First-principles data

* Fe6Al3VSi2 (space group Cmmm), +1.6% uniaxial deformation along [001]: r²SCAN DOS within ~0.4 eV of EF 0.701 states/eV per atom, strain energy Es 2.723 meV/atom, uniaxial stress (+ tensile, − compressive) 5.087 GPa
* PtNi5 (space group P-6m2), (0001) in-plane biaxial strain of -1.5%: HSE (remark: doubtful) average volume per atom 12.3 A^3/atom